YScGaN3 (Imm2), at 15 GPa by GLLB-SC => me* 0.40 mₑ
ScInO₃ (R32, #155), biaxially strained by +1% in the (0001) plane by DFT-r2SCAN => me* 0.37 mₑ
CaCdZn₂O₄ (Amm2, #38), biaxially strained by +3% in the (010) plane by PBEsol+SOC => me* 0.18 mₑ
SnSi7C8 (Cm) by GFN1-xTB (tight binding) => me* 0.60 mₑ
Cu₈O₃S (P4̄2m, #111), under uniaxial strain of -1% in the [110] direction by DFT-PBEsol => me* 0.35 mₑ
Cs₂NaBiI₆ (Fm3̄m, #225), biaxially strained by -1.5% in the (111) plane by DFT-PBE (remark: doubtful) => me* 0.33 mₑ
Ge8SSe4Te3 (Pm) by rev-vdW-DF2 => me* 0.25 mₑ
ordered Ge₀.₂₅Si₀.₇₅ (P3m1, #156), biaxially strained by +3% in the (0001) plane by GFN1-xTB (tight binding) => me* 0.32 mₑ